Simulation summary

Q: What does r2SCAN give for rock salt ScN(100) surface (Fm-3m)?
A: The r2SCAN E_act for surface dissociation of H2 (gas-phase initial state) is 0.53 eV, the E_a(H2* dissociation, r2SCAN) is 0.60 eV, the r2SCAN transition-state energy for H2 dissociation is 0.53 eV, the H2 adsorption energy ΔE_ads in the molecular state from r2SCAN is -0.07 eV and the r2SCAN dissociative adsorption energy of H2 (adjacent fragments) is 0.41 eV.

Q: What does r2SCAN give for the (001) surface of Zr2Sb (I4/mmm)?
A: The r2SCAN E_act for surface dissociation of H2 (gas-phase initial state) is 0.18 eV, the E_a(H2* dissociation, r2SCAN) is 0.49 eV, the r2SCAN transition-state energy for H2 dissociation is 0.18 eV, the H2 adsorption energy ΔE_ads in the molecular state from r2SCAN is -0.31 eV and the r2SCAN dissociative adsorption energy of H2 (adjacent fragments) is -0.27 eV.

Q: What does r2SCAN give for the (001) surface of EuRh2As2 (I4/mmm)?
A: The r2SCAN E_act for surface dissociation of H2 (gas-phase initial state) is 0.72 eV, the r2SCAN dissociative adsorption energy of H2 (adjacent fragments) is -0.39 eV and the r2SCAN transition-state energy for H2 dissociation is 0.72 eV.

Q: What does r2SCAN give for antiperovskite CdNi3C(100) surface (Pm-3m) (remark: on the NiCd side of (100), nearest to Ni)?
A: The r2SCAN E_act for surface dissociation of H2 (gas-phase initial state) is 0.05 eV, the E_a(H2* dissociation, r2SCAN) is 0.12 eV, the r2SCAN transition-state energy for H2 dissociation is -0.39 eV and the r2SCAN dissociative adsorption energy of H2 (adjacent fragments) is -0.42 eV.

Task: estimate the r2SCAN result for the (001) surface of Ti5N4 (I4/mmm) (remark: on (001), nearest to N and Ti).
Answer: r2SCAN E_act for surface dissociation of H2 (gas-phase initial state) 0.85 eV, E_a(H2* dissociation, r2SCAN) 0.96 eV, r2SCAN transition-state energy for H2 dissociation 0.85 eV and r2SCAN dissociative adsorption energy of H2 (adjacent fragments) 0.83 eV

Q: What does r2SCAN give for Al3GaZnRu3(001) surface (P4mm) (remark: on the Zn side of (001), nearest to Zn)?
A: The r2SCAN E_act for surface dissociation of H2 (gas-phase initial state) is 1.00 eV, the r2SCAN transition-state energy for H2 dissociation is 1.00 eV and the r2SCAN dissociative adsorption energy of H2 (adjacent fragments) is 0.20 eV.

Q: What does r2SCAN give for Ta2SiAs2(001) surface (I-4m2) (remark: on (001), nearest to As and Ta)?
A: The r2SCAN E_act for surface dissociation of H2 (gas-phase initial state) is 0.76 eV, the r2SCAN transition-state energy for H2 dissociation is 0.76 eV and the r2SCAN dissociative adsorption energy of H2 (adjacent fragments) is -0.09 eV.

Q: What does r2SCAN give for the (100) surface of Ca3Mg4Si4 (Immm)?
A: The r2SCAN E_act for surface dissociation of H2 (gas-phase initial state) is 0.13 eV, the E_a(H2* dissociation, r2SCAN) is 0.23 eV, the r2SCAN transition-state energy for H2 dissociation is 0.13 eV and the H2 adsorption energy ΔE_ads in the molecular state from r2SCAN is -0.09 eV.

Q: What does r2SCAN give for ZrScSb(001) surface (I4/mmm)?
A: The r2SCAN E_act for surface dissociation of H2 (gas-phase initial state) is 0.66 eV, the E_a(H2* dissociation, r2SCAN) is 0.84 eV, the r2SCAN transition-state energy for H2 dissociation is 0.66 eV, the H2 adsorption energy ΔE_ads in the molecular state from r2SCAN is -0.17 eV and the r2SCAN dissociative adsorption energy of H2 (adjacent fragments) is 0.24 eV.

Q: What does r2SCAN give for Ti4Ga2N3(0001) surface (R-3m)?
A: The r2SCAN E_act for surface dissociation of H2 (gas-phase initial state) is 0.51 eV, the r2SCAN transition-state energy for H2 dissociation is 0.51 eV and the r2SCAN dissociative adsorption energy of H2 (adjacent fragments) is -0.71 eV.

Task: estimate the r2SCAN result for Gd6N(0001) surface (P-31m).
Answer: r2SCAN E_act for surface dissociation of H2 (gas-phase initial state) 0.01 eV, r2SCAN dissociative adsorption energy of H2 (adjacent fragments) -2.03 eV and H2 adsorption energy ΔE_ads in the molecular state from r2SCAN -0.13 eV

Q: What does r2SCAN give for AlPaSi2(0001) surface (P-3m1)?
A: The r2SCAN E_act for surface dissociation of H2 (gas-phase initial state) is 0.83 eV, the r2SCAN transition-state energy for H2 dissociation is 0.83 eV and the r2SCAN dissociative adsorption energy of H2 (adjacent fragments) is -0.66 eV.

Q: What does r2SCAN give for RhLaSi3(001) surface (I4mm)?
A: The r2SCAN E_act for surface dissociation of H2 (gas-phase initial state) is 0.35 eV, the r2SCAN transition-state energy for H2 dissociation is 0.35 eV and the r2SCAN dissociative adsorption energy of H2 (adjacent fragments) is -0.20 eV.

Task: estimate the r2SCAN result for Mg4BaSi3(102) surface (P4/mmm) (remark: on (102), nearest to Ba and Si).
Answer: r2SCAN E_act for surface dissociation of H2 (gas-phase initial state) 0.42 eV, E_a(H2* dissociation, r2SCAN) 0.50 eV, r2SCAN transition-state energy for H2 dissociation 0.42 eV and r2SCAN dissociative adsorption energy of H2 (adjacent fragments) 0.23 eV

Q: What does r2SCAN give for PbZr2C MAX phase(0001) surface (remark: on the Zr side of (0001), nearest to Zr)?
A: The r2SCAN E_act for surface dissociation of H2 (gas-phase initial state) is 0.11 eV, the r2SCAN transition-state energy for H2 dissociation is 0.11 eV and the r2SCAN dissociative adsorption energy of H2 (adjacent fragments) is -2.53 eV.

Q: What does r2SCAN give for AlRu2La2(100) surface (P2_1/c) (remark: on (100), nearest to Ru)?
A: The r2SCAN E_act for surface dissociation of H2 (gas-phase initial state) is 0.13 eV, the r2SCAN transition-state energy for H2 dissociation is 0.13 eV and the r2SCAN dissociative adsorption energy of H2 (adjacent fragments) is -0.84 eV.